crystal & space group & system & theory & d$_{max}$ from Na to its first coordination shell [Å] & mean lateral strain ε$_{lat}$ [%] \\
\hline
monoclinic FeNaO$_2$ & C2/m & -1% uniaxial strain parallel to [001] & DFT (PBEsol) & 2.350 & 0.189 \\